Calculated properties

We ran r2SCAN+rVV10 on a neutral Te vacancy defect in rhombohedral Pt$_2$Te$_3$ in R$\bar{3}$m (6c site (0, 0, 0.36), under Te-rich conditions) and found that its unrelaxed E$_{form}$ is 2.28 eV and its Δμ$_{tot}$ is 0.0 Bohr magnetons.
We ran HSE06 hybrid DFT on diffusion of interstitial B in 3C-SiC (q = +1) (remark: The lowest form's or the saddle's largest moves, in the smaller cell and then in HSE06, add up to over 0.8 Å, so HSE06's value is less sure) and found that its E$_m$ (3D) is 1.12 eV.
When a neutral Ir vacancy in Co5Ir3 in C2/c (site 4e at 0 0.54 0.25, Ir-rich) is calculated with r2SCAN meta-GGA, the ΔE$_f$ is 1.77 eV.
We ran r2SCAN+rVV10 with HSE06 band edges on a C-for-As substitution in CaAl2Si2-type BaCd$_2$As$_2$ and found that its (0/-) charge transition level above the VBM is 0.01 eV and its (0/-) charge transition level below the CBM is 0.97 eV.
When a K antisite on the La site in rhombohedral KLaTe$_2$ in R$\bar{3}$m is calculated with r2SCAN+rVV10 with HSE06 band edges (remark: further charges may be stable), the zero-phonon line (ZPL) for electron capture at q = -1 is 1.52 eV, the Franck–Condon relaxation energy on electron trapping by the -1 charge state is 0.35 eV, the mean phonon energy of the q → q − 1 electron-capture transition with q = -1 is 15 meV, the lower-bound Huang-Rhys factor for capture of an electron by the defect with charge -1 is 22.9, the classical CC-diagram barrier to nonradiative electron trapping by a defect of charge -1 is 0.99 eV and the PL band maximum ħω_max for radiative capture of a CBM electron in charge state -1 is 1.17 eV.
We ran HSE06 hybrid DFT on a Fe-for-Ba substitution in hexagonal Ba$_3$(BO$_3$)As in P6$_3$/mmc (site 2b, x/a = 0, y/b = 0, z/c = 0.25) and found that its (0/-) charge transition level above the VBM is 1.92 eV, its (0/-) charge transition level below the CBM is 0.38 eV, its (-/2-) charge transition level above the VBM is 2.16 eV and its (-/2-) charge transition level below the CBM is 0.13 eV.
When V on Al's site in zinc-blende AlAs in F-43m is calculated with HSE06 hybrid DFT, the photoluminescence linewidth at 300 K for recombination of a valence-band hole with the defect in charge state -1 is 0.26 eV.
We ran r2SCAN meta-GGA on the (112) surface of LaGa2Al2 in I4/mmm (ending in Ga over LaAl2) and found that its mean in-plane tensile surface stress is 2.4 N/m.